First-principles data

r²SCAN+rVV10 gives Zr<sub>2</sub>SeS<sub>3</sub> (No. 12) (300 K) a median speed (heat carriers along the worst direction) of 1.7 km/s and a median lifetime (heat carriers along the worst direction) of 47 ps.